First-principles data

- Yb2FeP2 in P63/mmc: DFT-r2SCAN magnetic moment 0.00 Bohr magnetons per atom